First-principles data

1. rutile tin dioxide, neutral tin vacancy, supercell of 24 atoms: DFT (PBE) net spin moment of the cell 4 μB, largest spin moment on one atom 0.559 μB
2. ordered Ge0.5Si2.5N4 in #6, neutral silicon vacancy (site 4 of 5), supercell of 28 atoms: DFT (PBE) net spin moment of the cell 4 μB